Computed values

MgCuO2 (No. 129), at the lattice parameters of MgSnO2 by GGA-PBE (remark: doubtful) → density of states within about 0.2 eV of the Fermi level 0.299 states/eV per atom
AlB3P4 (No. 215), +1.5% [111] uniaxial strain by LDA → calculated band gap 0.75 eV
CrTaN2 (No. 123) by AM05 → density of states within about 0.2 eV of the Fermi level 0.432 states/eV per atom, spin polarisation near the Fermi level 2.24 %, largest spin moment on one atom 2.353 μB
In6P2As3Sb (No. 156) by PET-OMat-S (machine-learned potential) → formation energy -0.01 eV per atom